According to PBE, zinc-blende CdTe (F-43m) (+1.5% uniaxial strain along [001]) has a calculated E_gap of 0.54 eV. When unstrained CdTe (F-43m) is measured, the band gap is 1.49 eV (300 K). At the LDA level, Hf2TiN3 (P-3m1, No. 164) (with the lattice vectors of Hf2TiC3) shows a calculated E_gap of 0.00 eV.